DFT results

[DFT (r2SCAN)] Na3LiZnTeO6 (C2): Na-projected mean phonon frequency = 225 cm⁻¹, Li-projected mean phonon frequency = 328 cm⁻¹, Zn-projected mean phonon frequency = 174 cm⁻¹, Te-projected mean phonon frequency = 255 cm⁻¹, O-projected mean phonon frequency = 434 cm⁻¹